Simulation summary

crystal	symmetry	method	frequency of the lowest Γ-point optical mode (negative values denote imaginary frequencies) [1/cm]
RuVMo2N2	Amm2	PBEsol	-96.95